r²SCAN predicts that Mg3 Mn1 N4 (Pmn2$_1$, no. 31) has a ⟨V$_{Bader}$⟩(Mg) of 5.3 Å³, a ⟨V$_{Bader}$⟩(Mn) of 7.8 Å³ and a ⟨V$_{Bader}$⟩(N) of 18.0 Å³.
r2SCAN+rVV10 predicts that Ba2 S5 Sn2 (C2/m, no. 12) has a ⟨V$_{Bader}$⟩(Ba) of 28.2 Å³, a ⟨V$_{Bader}$⟩(Sn) of 20.4 Å³ and a ⟨V$_{Bader}$⟩(S) of 31.3 Å³.
r²SCAN predicts that Al9 Ca1 Cu2 (I4$_1$/amd, no. 141) has a ⟨V$_{Bader}$⟩(Ca) of 14.5 Å³, a ⟨V$_{Bader}$⟩(Cu) of 21.1 Å³ and a ⟨V$_{Bader}$⟩(Al) of 16.0 Å³.
r2SCAN+rVV10 gives Ce3 Rb3 Se8 Tl1 (R-3m, no. 166) a ⟨V$_{Bader}$⟩(Rb) of 29.4 Å³, a ⟨V$_{Bader}$⟩(Tl) of 23.6 Å³, a ⟨V$_{Bader}$⟩(Ce) of 20.5 Å³ and a ⟨V$_{Bader}$⟩(Se) of 39.3 Å³.
r²SCAN predicts that A15 Mo3Pt (Pm-3n) has a ⟨V$_{Bader}$⟩(Mo) of 14.3 Å³ and a ⟨V$_{Bader}$⟩(Pt) of 18.9 Å³.
r²SCAN gives B3 Li1 Ra1 S6 (Cc, no. 9) a ⟨V$_{Bader}$⟩(Li) of 4.0 Å³, a ⟨V$_{Bader}$⟩(Ra) of 31.2 Å³, a ⟨V$_{Bader}$⟩(B) of 4.6 Å³ and a ⟨V$_{Bader}$⟩(S) of 34.5 Å³.
r²SCAN predicts that Ca3Zn2Ga2 (Pbcm) has a ⟨V$_{Bader}$⟩(Ca) of 15.8 Å³, a ⟨V$_{Bader}$⟩(Zn) of 25.0 Å³ and a ⟨V$_{Bader}$⟩(Ga) of 33.2 Å³.
r²SCAN predicts that As2 K2 Mo1 O9 (P2$_1$/c, no. 14) has a ⟨V$_{Bader}$⟩(K) of 20.7 Å³, a ⟨V$_{Bader}$⟩(Mo) of 8.9 Å³, a ⟨V$_{Bader}$⟩(As) of 7.8 Å³ and a ⟨V$_{Bader}$⟩(O) of 17.0 Å³.
r²SCAN gives Ag1 Cu1 Ga1 Zn1 (P4mm, no. 99) a ⟨V$_{Bader}$⟩(Cu) of 12.9 Å³, a ⟨V$_{Bader}$⟩(Ag) of 17.4 Å³, a ⟨V$_{Bader}$⟩(Zn) of 13.1 Å³ and a ⟨V$_{Bader}$⟩(Ga) of 14.7 Å³.
r²SCAN gives Hf3 Pd2 Si4 (C2/m, no. 12) a ⟨V$_{Bader}$⟩(Hf) of 14.0 Å³, a ⟨V$_{Bader}$⟩(Pd) of 19.1 Å³ and a ⟨V$_{Bader}$⟩(Si) of 16.4 Å³.
r²SCAN gives Ga1 Rh5 Sn2 (Pbam, no. 55) a ⟨V$_{Bader}$⟩(Rh) of 16.3 Å³, a ⟨V$_{Bader}$⟩(Ga) of 11.2 Å³ and a ⟨V$_{Bader}$⟩(Sn) of 14.4 Å³.
r²SCAN predicts that Au2InGa3 (P-4m2) has a ⟨V$_{Bader}$⟩(Au) of 25.1 Å³, a ⟨V$_{Bader}$⟩(In) of 20.1 Å³ and a ⟨V$_{Bader}$⟩(Ga) of 17.0 Å³.
r²SCAN predicts that Ba2RhZrO6 (Fm-3m) has a ⟨V$_{Bader}$⟩(Ba) of 21.3 Å³, a ⟨V$_{Bader}$⟩(Rh) of 10.7 Å³, a ⟨V$_{Bader}$⟩(Zr) of 9.8 Å³ and a ⟨V$_{Bader}$⟩(O) of 12.3 Å³.
r2SCAN+rVV10 predicts that C$_{12}$H$_{14}$F$_3$NO$_4$SSn (P-1, no. 2) has a ⟨V$_{Bader}$⟩(N) of 12.2 Å³, a ⟨V$_{Bader}$⟩(H) of 6.7 Å³, a ⟨V$_{Bader}$⟩(Sn) of 23.6 Å³, a ⟨V$_{Bader}$⟩(C) of 9.1 Å³, a ⟨V$_{Bader}$⟩(O) of 16.4 Å³ and a ⟨V$_{Bader}$⟩(S) of 4.8 Å³.
r²SCAN predicts that Ag2 Pd3 Pt1 (P2$_1$/m, no. 11) has a ⟨V$_{Bader}$⟩(Pd) of 15.5 Å³, a ⟨V$_{Bader}$⟩(Pt) of 17.5 Å³ and a ⟨V$_{Bader}$⟩(Ag) of 14.9 Å³.
r2SCAN+rVV10 predicts that Ba1 Ge1 Rh1 (P4/nmm, no. 129) has a ⟨V$_{Bader}$⟩(Ba) of 39.3 Å³, a ⟨V$_{Bader}$⟩(Rh) of 19.3 Å³ and a ⟨V$_{Bader}$⟩(Ge) of 26.1 Å³.
r2SCAN+U gives Cu1 La2 O6 Rh1 (P2$_1$/m, no. 11) a ⟨V$_{Bader}$⟩(La) of 17.5 Å³, a ⟨V$_{Bader}$⟩(Cu) of 8.5 Å³, a ⟨V$_{Bader}$⟩(Rh) of 10.9 Å³ and a ⟨V$_{Bader}$⟩(O) of 11.6 Å³.
r2SCAN+rVV10 gives Ag1 In1 Mn2 Se4 (I-42m, no. 121) a ⟨V$_{Bader}$⟩(Ag) of 23.4 Å³, a ⟨V$_{Bader}$⟩(Mn) of 15.3 Å³, a ⟨V$_{Bader}$⟩(In) of 20.7 Å³ and a ⟨V$_{Bader}$⟩(Se) of 33.2 Å³.
r²SCAN predicts that full-Heusler Co$_2$MnGe has a ⟨V$_{Bader}$⟩(Co) of 11.4 Å³, a ⟨V$_{Bader}$⟩(Mn) of 9.9 Å³ and a ⟨V$_{Bader}$⟩(Ge) of 13.2 Å³.
r²SCAN gives Fe17 N3 Pr2 (R-3m, no. 166) a ⟨V$_{Bader}$⟩(Pr) of 18.3 Å³, a ⟨V$_{Bader}$⟩(Fe) of 12.8 Å³ and a ⟨V$_{Bader}$⟩(N) of 10.1 Å³.
r2SCAN+rVV10 gives C13H12Cl2O5 (P21) a ⟨V$_{Bader}$⟩(C) of 8.6 Å³, a ⟨V$_{Bader}$⟩(H) of 5.3 Å³, a ⟨V$_{Bader}$⟩(O) of 15.1 Å³ and a ⟨V$_{Bader}$⟩(Cl) of 30.0 Å³.
r²SCAN gives C4 Ta1 Ti4 (I4/m, no. 87) a ⟨V$_{Bader}$⟩(Ti) of 8.8 Å³, a ⟨V$_{Bader}$⟩(Ta) of 16.7 Å³ and a ⟨V$_{Bader}$⟩(C) of 12.8 Å³.
r²SCAN gives I3 Li2 O9 Rb1 (P2$_1$/c, no. 14) a ⟨V$_{Bader}$⟩(Rb) of 26.1 Å³, a ⟨V$_{Bader}$⟩(Li) of 3.1 Å³, a ⟨V$_{Bader}$⟩(I) of 17.5 Å³ and a ⟨V$_{Bader}$⟩(O) of 17.5 Å³.
r²SCAN gives HfCuGa (P-6m2) a ⟨V$_{Bader}$⟩(Hf) of 14.6 Å³, a ⟨V$_{Bader}$⟩(Cu) of 15.9 Å³ and a ⟨V$_{Bader}$⟩(Ga) of 17.7 Å³.